Calculated properties

monoclinic PbCa5Te6 (C2/m) by r2SCAN+rVV10 => lead 6s occupation number per atom 2.0, lead 6s band centre (filled states only, valence band top at zero) -6.96 eV, lead 6p occupation number per atom 1.8, tellurium 5s occupation number per atom 1.8, tellurium 5s band centre (filled states only, valence band top at zero) -10.00 eV, tellurium 5p occupation number per atom 5.2
hexagonal PuRb2Si3O9 (P63/m) by r2SCAN+U => rubidium 4p occupation number per atom 6.0, rubidium 4p band centre (filled states only, valence band top at zero) -9.60 eV, plutonium 6d occupation number per atom 1.4, plutonium 6d band centre (filled states only, valence band top at zero) -3.58 eV, plutonium 5f occupation number per atom 4.7, plutonium 5f band centre (filled states only, valence band top at zero) -1.09 eV